Simulation summary

| Formula | Symmetry | System | Functional | Remark | Largest local spin magnetic moment μ_spin [Bohr magnetons] |
|---|---|---|---|---|---|
| (11-20)-oriented trigonal CoAs2O6 surface | P-31m, No. 162 | slab thickness = 4.8 Å | HSE | not the ground state | 2.664 |
| (11-20)-oriented rhombohedral CuAlF6 surface | R-3, No. 148 | slab thickness = 4.8 Å | SOGGA | - | 0.000 |
| monoclinic molybdenum trichloride oxide (MoOCl3) | C2, No. 5 | - | vdW-DF-cx | - | 0.728 |
| trigonal Na2ReI6 | P-31m, No. 162 | - | BEEF-vdW | not the ground state | 2.274 |
| triclinic MnGa2S2Se2 | P1, No. 1 | - | LDA | - | 4.341 |
| orthorhombic NiTeO4 | Imma, No. 74 | - | GGA-PBEsol | not the ground state | 1.528 |
| BaSrUNiO6 | F-43m | - | LDA+U | - | 1.682 |
| MnGeO3 | C2/c | (001) surface, 10.3 Å film | HSE | not the ground state | 4.457 |